Calculated properties

compound; space group; system; method; remark; top zone-centre optical mode [cm-1]
InCuAgSc; F-43m; (001) biaxial strain, ε = +1%; r2SCAN meta-GGA; without LO-TO splitting; 215
Sr4As; Pm-3m; -; HSE06 hybrid DFT; without LO-TO splitting; 152
In2Zn3O6; R3m; (0001) biaxial strain, ε = -1.5%; r2SCAN meta-GGA; without LO-TO splitting; 763
BiCaBO4; C2/m; -; SevenNet-l3i5 (machine-learned potential); without LO-TO splitting; 1288